Calculated properties

interstitial H near the interface of SiO2 on the polar faces of 4H-SiC (model 3) (1.7 Å into the 4H-SiC from interface 1, the Si face, (0001), of 4H-SiC against SiO2, bonded to 1 C at charge +1, bonded to 3 Si at charge -1, Fermi level at the VBM of 4H-SiC, against H2 molecules) was studied in HSE06 (remark: one site in one model; not checked against measurements), where its formation energy for a defect charge of +1 equals 0.09 eV, its formation energy for a defect charge of 0 equals 2.54 eV and its formation energy for a defect charge of -1 equals 3.99 eV.
Within ωB97M-V//ωB97X-D3(BJ), gaseous Re(N(CH3)2)F5 is found to have a GS spin multiplicity of 2.
Within HSE06, a defect pair of a substitutional Ga atom and a substitutional Al atom (GaSi–AlSi) in diamond cubic Si (net spin 1 μB at charge -1 and 0 μB at charge -2) (remark: the pair isn't bound at some charges; such energies were too low in their lab check) is found to have an E_abs for electron photoemission to the conduction band from q = -2 (vertical) of 0.38 eV and a photon energy of vertical emission on hole capture at charge -2, if radiative of 0.76 eV.
A defect pair of a N-for-O substitution and a Ca-for-Hf substitution (NO–CaHf) in monoclinic HfO2 (charge +3, at a 3-fold site of O, C1 symmetry, local vibrational mode: the highest of 2) was studied in PBEsol at r2SCAN's lattice (remark: its lab check passed, but had no case like this; the structure may be metastable in r2SCAN), where its ω_harm (96-site cell, 1 k-point) equals 977 cm^-1.
Within binary-encounter-Bethe (BEB) theory on G0W0 levels//ωB97X-D3(BJ), gaseous AsH2(NHtBu) (name: (tert-butylamino)arsine) (remark: not checked against measurements) is found to have a total electron-impact ionization cross section at 70 eV of 19.2 Å², a total electron-impact ionization cross section at 100 eV of 18.4 Å², a total electron-impact ionization cross section at 200 eV of 14.3 Å², a total electron-impact ionization cross section at 500 eV of 8.22 Å² and a total electron-impact ionization cross section at 1000 eV of 4.94 Å².
A B-for-Sn substitution (BSn) in ordered inverse spinel Zn2SnO4 (P4_122) was studied in HSE06 (remark: a charge may not be stable; not checked against measurements), where its 300 K emission peak width (FWHM) for capture of a CBM electron by the 0 charge state equals 0.67 eV.
Within HISS, a Mg-for-Zr substitution (MgZr) in monoclinic ZrO2 (P2_1/c) (net spin 1 μB at charge +1 and 0 μB at charge 0) (remark: the same atoms are lower as another defect; the carrier changes its orbital on the way; the host also self-traps holes; such barriers missed their lab check, and real ones can be far lower) is found to have a Marcus hole-capture barrier, q = 0 of 0.01 eV.
Within harmonic transition-state theory on rev-vdW-DF2, MoF5(ads) → MoF4(ads) + F(ads) on Mo(110) at a Si precoverage of 10.7 nm⁻² (1.12 nm² cell) (remark: this method missed its lab check on clean surfaces' barriers; a ligand has nearly left the adsorbed molecule; may be too fast, as any rise to the separated fragments isn't counted) is found to have a log10 of the forward rate coefficient in s⁻¹ at 200 °C of 12.0, a log10 of the forward rate coefficient in s⁻¹ at 300 °C of 12.1 and a log10 of the forward rate coefficient in s⁻¹ at 400 °C of 12.1.
The band of the Ge-H stretch of GeH bonded to Ge and two Si (one mode per cell) at the reacting site before the step O-H* + SiMe3(NMe2) → O-SiMe3* + HNMe2 on Si0.5Ge0.5(100), with OH on each dimer's Si and H on its Ge, on alternate sides of the row (1.2 nm² cell) was studied in PBEsol (remark: not checked against measurements; one random arrangement of the alloy), where its IR intensity per cell with the field normal to the surface equals 21 km/mol.
a bilayer of GaSe-type In2SSe (S-In-In-Se from the bottom) on GaSe-type In2SSe (Se-In-In-S from the bottom) sliding from AbbA BaaB to AbbA CbbC stacking (sites lettered from the bottom, anions in capitals) was studied in optB86b-vdW (remark: not checked against measurements), where its fixed lattice constant (a = a_monolayer) equals 3.945 Å.
an intermediate in the gas-phase ligand-exchange reaction TiHCl3 + BH3 → TiH2Cl2 + BH2Cl (singlet, with both the old and the new bonds) was studied in PBE0-D3(BJ)//ωB97X-D3(BJ) (remark: not checked against measurements), where its enthalpy relative to the separated reactants at 298 K equals -101.8 kJ/mol.
Within harmonic transition-state theory on optB88-vdW//rev-vdW-DF2, the reaction AlI3* → AlI2* + I* on Al-terminated θ-CuAl2(001) precovered with 2.2 Me-amd per nm² (1.83 nm² cell, Me-amd: N,N'-dimethylacetamidinate) (remark: the same calculation in rev-vdW-DF2 missed its lab check on clean surfaces' barriers; the layer has a lower arrangement that the search missed; the layer rearranges into a higher form than its reference, and a lower one may exist; may be too fast, as any rise to the separated fragments isn't counted) is found to have a log10 of the reactive uptake coefficient at 300 °C, excluding site blocking by the layer of 0.0.